Computed values

La3AlO (Cmcm)
functional: r2SCAN+rVV10
hull distance: 96 meV/atom
cohesive energy (E_coh): 5.25 eV/atom
N(EF): 0.58 per eV per atom
band value of the electronic specific heat coefficient: 6.80 mJ/(mol K²)
ρ: 5.98 g/cm^3